C18Br6 (Fdd2), external pressure of 4.5 GPa by r2SCAN+D3(BJ) (remark: without LO-TO splitting) → top zone-centre optical mode 2245 cm^-1